Simulation summary

When the (001) surface of Ti2Ni (I4/mmm) (14.4 Å film) is calculated with DFT (PBEsol), the net magnetic moment μ is 0.3 Bohr magnetons per atom.

When a (010) film of Mn2Ag2AlS6 (about 10 Å thick (on the ordered crystal's own axes)) is calculated with DFT (r2SCAN), the net magnetic moment μ is 0.6 Bohr magnetons per atom.

We ran DFT (PBEsol) on the (110) face of NbFe2In intermetallic (Fm-3m) (8.6 Å thick) and found that its net magnetic moment μ is 0.5 Bohr magnetons per atom.

When the (010) face of K2AuCoO4 (potassium gold cobalt oxide) (Amm2) (6.6 Å thick) is calculated with hybrid DFT (HSE06), the net magnetic moment μ is 0.2 Bohr magnetons per atom.

We ran DFT (PBEsol) on EuFe5 intermetallic (P6/mmm) and found that its net magnetic moment μ is 2.6 Bohr magnetons per atom.

We ran PBEsol+SOC on the (001) surface of CoNi5 (P2/m) (6.0 Å film) and found that its net magnetic moment μ is 0.8 Bohr magnetons per atom.

We ran BEEF-vdW on a (10-10) thin film of VNi3 intermetallic (about 8 Å thick, with cobalt in place of the outermost nickel) (remark: doubtful) and found that its net magnetic moment μ is 0.1 Bohr magnetons per atom.

We ran DFT (PBEsol) on the (100) face of zircon-type VHoO4 (3.6 Å thick) and found that its net magnetic moment μ is 0.7 Bohr magnetons per atom.

We ran DFT (PBEsol) on TaCo5Cu2 (I4/mmm) (remark: doubtful: it relaxed to a cell whose proportions differ from the given one's by over 8%) and found that its net magnetic moment μ is 0.6 Bohr magnetons per atom.

We ran HISS on VNbO4 (vanadium niobium oxide) (C2/m) and found that its net magnetic moment μ is 0.3 Bohr magnetons per atom.

When the (001) face of ZnVO3 (zinc vanadium oxide) (Pnma) (7.5 Å thick) is calculated with hybrid DFT (HSE06), the net magnetic moment μ is 0.2 Bohr magnetons per atom.

When the (110) face of TiMnCoGe (titanium manganese cobalt germanide) (F-43m) (4.1 Å thick) is calculated with DFT (PBEsol), the net magnetic moment μ is 0.4 Bohr magnetons per atom.